Calculated properties

ZrHf2S3Se3 in P3m1, Nb-on-Hf substitution (NbHf) (site 2 of 2), 12.5% Nb-doped by PBE+D3(BJ) → net spin moment of the cell 0.999 μB, largest spin moment on one atom 0.534 μB
LuSH in P4/nmm, neutral H vacancy defect (VH), 24-atom supercell by DFT-r2SCAN (remark: doubtful: the moment doesn't fit the electron count, so bands are partly filled on this k-mesh) → net spin moment of the cell 0.852 μB, largest spin moment on one atom 0.028 μB
CdZn5O6 (cadmium zinc oxide) in P3m1, Fe-on-Zn substitution (FeZn) (site 2 of 5), substitution level 1/20 by LDA+U (remark: doubtful: the moment doesn't fit the electron count, so bands are partly filled on this k-mesh) → net spin moment of the cell 4.875 μB, largest spin moment on one atom 4.084 μB
Ge3N4 in I-43d, neutral N vacancy defect (VN), 28-atom supercell by PBE+D3 → net spin moment of the cell 0.924 μB, largest spin moment on one atom 0.107 μB
MgInAlO4 (magnesium indium aluminum oxide) in Imma, neutral In vacancy defect (VIn), 28-atom supercell by DFT-PBEsol → net spin moment of the cell 3 μB, largest spin moment on one atom 0.334 μB
InGaAl2O6 (indium gallium aluminum oxide) in R3, Pb-on-Al substitution (PbAl) (site 2 of 2), substitution level 1/8 by PBE+D3(BJ) → net spin moment of the cell 0.926 μB, largest spin moment on one atom 0.409 μB
Mn5O8 in C2/m, neutral O vacancy (site 2 of 3), 26-atom cell by DFT-PBE → net spin moment of the cell 0.000 μB, largest spin moment on one atom 3.595 μB
ZnMgGe2O6 in R3, Ga-on-Ge substitution (GaGe) (site 2 of 2), 25% Ga-doped by r2SCAN+D3(BJ) → net spin moment of the cell 1 μB, largest spin moment on one atom 0.111 μB
calcite-type FeBO3 in R-3c, In-on-Fe substitution (InFe), substitution level 1/8 by LDA+U → net spin moment of the cell 5 μB, largest spin moment on one atom 4.192 μB
GaInSSe, As-on-S substitution (AsS) in a sheet, substitution level 1/9 by HSE06@PBE (remark: doubtful) → net spin moment of the cell 1 μB
ZnGaAlO4 (zinc gallium aluminum oxide) in Imma, Li-on-Zn substitution (LiZn), substitution level 1/4 by DFT-PBEsol (remark: doubtful) → net spin moment of the cell 0.985 μB
GaAl2N3 (gallium aluminum nitride) in Cm, neutral N vacancy defect (VN) (site 3 of 6), 36-atom supercell by DFT-PBEsol (remark: doubtful: the moment doesn't fit the electron count, so bands are partly filled on this k-mesh) → net spin moment of the cell 0.686 μB, largest spin moment on one atom 0.121 μB